Calculated properties

Ca3Hf2ZrAs6 (space group C2/m), neutral vacancy on the hafnium sublattice, 36-atom cell / MS-PBEl / density of states within about 0.4 eV of the Fermi level: 0.306 states/eV per atom
Ir3Cu (space group P4/mmm) / DFT-LDA / density of states within about 0.4 eV of the Fermi level: 0.783 states/eV per atom